[ωB97M-V//ωB97X-D3(BJ)] gaseous VEtCl3⁻, anion of: trichloro(ethyl)vanadium: spin degeneracy of the electronic ground state = 3
[ωB97M-V//ωB97X-D3(BJ)] gaseous Ge(OEt)⁻, anion of: ethoxogermanium: spin degeneracy of the electronic ground state = 3
[ωB97M-V//ωB97X-D3(BJ)] gaseous NHtBu⁺, rearranged, cation of: tert-butylaminyl radical: spin degeneracy of the electronic ground state = 1
[ωB97M-V//PBE0-D3(BJ)] gaseous Mn(EtCp)2 (remark: a ground state's spin is unsure): ground-spin-state multiplicity = 2